Computed values

formula; theory; remark; adsorption energy from the free atom (negative if bound) [eV]
isolated Co adatom on one Ru layer pseudomorphic with Ta(110); RPBE; "the same calculation in r2SCAN+rVV10 missed its lab check on metal adatoms; it's partly embedded in the top layer; functionals disagree on its spin; the clean slab's structure differs between functionals; the added element's arrangement is assumed"; -3.977
a single Mo adatom on Mo(110) with Ga in a quarter of its top layer; PBEsol; "the same calculation in r2SCAN+rVV10 missed its lab check on metal adatoms; the added element's arrangement is assumed"; -5.553
Pt adatom on Ti(0001); r2SCAN+rVV10; this method missed its lab check on metal adatoms; -7.199
adsorbed Ru monomer on Rh(111) stretched biaxially by 3%; RPBE; "the same calculation in r2SCAN+rVV10 missed its lab check on metal adatoms; functionals disagree on its spin"; -4.275
a single Rh adatom on monolayer MoS2; r2SCAN+rVV10; this method missed its lab check on metal adatoms; -2.976
single Cu adatom on W(110) with 0.25 ML Si substituted into the top layer; r2SCAN+rVV10; "this method missed its lab check on metal adatoms; the added element's arrangement is assumed"; -3.857
a single Cu adatom on bare TiC(100); RPBE; the same calculation in r2SCAN+rVV10 missed its lab check on metal adatoms; -1.830
a single Cu adatom on Co(0001) with a quarter monolayer of I; r2SCAN+rVV10; "this method missed its lab check on metal adatoms; the added element's arrangement is assumed"; -3.501
a single Ir adatom on Ru(0001) under 3% of biaxial tension; r2SCAN+rVV10; this method missed its lab check on metal adatoms; -6.526
H/TiN(100) (single adatom, bare surface); RPBE; "not checked against measurements; the program warned about an electronic state"; -1.966
isolated Cu atom on 2×1-reconstructed Si(100) with each dimer atom capped by one H; PBEsol; "the same calculation in r2SCAN+rVV10 missed its lab check on metal adatoms; the adatom is metastable, as it's lower once it enters or rearranges the surface"; -2.131
adsorbed Co monomer on Cu(111) stretched biaxially by 3%; PBEsol; the same calculation in r2SCAN+rVV10 missed its lab check on metal adatoms; -3.305
H/GaN(10-10) (single adatom, bare surface); rev-vdW-DF2; not checked against measurements; -3.016
a single Ir adatom on Ir(111) with Co in a quarter of its top layer; RPBE; "the same calculation in r2SCAN+rVV10 missed its lab check on metal adatoms; the added element's arrangement is assumed"; -4.974
isolated Ru atom on pristine Pnma-NiSi(010) (b < a, c); rev-vdW-DF2; "the same calculation in r2SCAN+rVV10 missed its lab check on metal adatoms; the thin slab distorts; the surface is metastable, as it has a lower form"; -7.331
a single Rh adatom on graphene; PBEsol; the same calculation in r2SCAN+rVV10 missed its lab check on metal adatoms; -2.340
a single Mo adatom on bare InP(110); r2SCAN+rVV10; "this method missed its lab check on metal adatoms; the adatom is metastable, as it's lower once it enters or rearranges the surface; it lies within the top layers, so is no ordinary adatom; functionals disagree on its spin"; -2.732